1. BaB2HfO6 (space group R-3c): r2SCAN static dielectric constant 12
2. AlGe₂Sb (space group I4̄2d), under biaxial strain of +0.8% in the (001) plane: HSE06 theoretical band gap 0.7 eV
3. La₄PSbBi₂ (space group P2/m): r2SCAN theoretical band gap 0.0 eV
4. SnGe₃C₂ (space group P3m1), under biaxial strain of -1.6% in the (0001) plane: PBEsol (remark: without LO-TO splitting) highest zone-center phonon frequency 648 cm-1
5. Ga₂Mo₂LaC (space group P4/mmm): PET-OMAD-S (machine-learned potential) elastic constant C44 64.67 GPa, Poisson's ratio (Hill average) 0.286, longitudinal speed of sound in a polycrystal 5.503 km/s, transverse speed of sound in a polycrystal 3.010 km/s, elastic Debye temperature 390.8 K
6. TaV₂WC₄ (space group Pmm2): r2SCAN density 10.78 g/cm³, mean distance to the nearest neighbour 2.102 Å, lattice constant a 3.037 Å, lattice constant b 4.305 Å, lattice constant c 6.063 Å, mean distance from the W site to its 6 nearest neighbours 2.166 Å
7. CsK3Au2As2 (space group Pm): r2SCAN lattice constant a 6.234 Å, lattice constant b 6.420 Å, lattice constant c 6.630 Å, density 5.202 g/cm³, mean distance to the nearest neighbour 2.983 Å, β of the conventional cell 107.2 °
8. InPd₄Lu (space group F4̄3m), in the LuCu₄In lattice: HSE06 theoretical band gap 0.0 eV
9. Zn₇MgO₈ (space group P3m1): HSE06 theoretical band gap 2.8 eV
10. AlRbSi (space group P6₃/mmc): HSE06 theoretical band gap 0.8 eV
11. CuAg₂SbS₄ (space group I4̄2m): PET-OMat-S (machine-learned potential) shear modulus (Hill average) 17.41 GPa, Young's modulus (Hill average) 47.33 GPa, elastic constant C11 66.82 GPa, elastic constant C12 46.35 GPa, elastic constant C13 50.85 GPa, elastic constant C33 77.61 GPa
12. BiCa₂K₂As (space group P4mm): PBEsol (remark: doubtful) hole mass (harmonic mean over directions) 1.817 m_e
13. Al₄Se₄BrClI₂ (space group P1): r2SCAN+D3(BJ)-ATM (remark: doubtful) mean electron effective mass 0.43 m_e
14. Pt₅W (space group P6̄2m), pressurized to 6 GPa: r2SCAN volume 15 Å³/atom
15. CsAcSeTe (space group R3m): r2SCAN+D3(BJ) mean electronic relative permittivity 4.782, long-wavelength refractive index (mean over directions) 2.187, birefringence (extraordinary less ordinary index) -0.203
16. Cu₄RhCa (space group F4̄3m), in the CaAgCu₄ lattice: r2SCAN density of states within about 0.2 eV of the Fermi level 0.405 states/eV per atom, Drude plasma energy (mean over directions) 3.431 eV, resistivity times mean free path, ρλ (mean over directions) 16.82 10⁻¹⁶ Ω m²
17. N₂S₃O (space group Cc): rev-vdW-DF2 theoretical smallest direct gap 2.269 eV
18. BaPdGe3 (space group I4mm), at 1 GPa: LDA density of states within about 0.2 eV of the Fermi level 0.362 states/eV per atom
19. Pb₄Mg₃S₇ (space group R3̄m): r2SCAN volume 23 Å³/atom
20. NaRbBi2Te4 (space group C2): r2SCAN lowest optical phonon at the zone centre (negative if imaginary) 23.55 cm⁻¹, mean electronic relative permittivity 8.215, long-wavelength refractive index (mean over directions) 2.866
21. CoWP (space group P6̄2m): LDA density of states within about 0.2 eV of the Fermi level 0.645 states/eV per atom
22. ScLuN₂ (space group C2/m): r2SCAN lowest optical phonon at the zone centre (negative if imaginary) 108.3 cm⁻¹
23. Ag₆Mg₄SrBa (space group P6/mmm): rVV10 density of states within about 0.4 eV of the Fermi level 0.474 states/eV per atom
24. InIr₇ (space group Fm3̄m): PET-OMat-S (machine-learned potential) shear modulus (Hill average) 157.2 GPa, Young's modulus (Hill average) 399.4 GPa, elastic constant C11 440.6 GPa, elastic constant C12 214.5 GPa, elastic constant C44 196.1 GPa, Poisson's ratio (Hill average) 0.270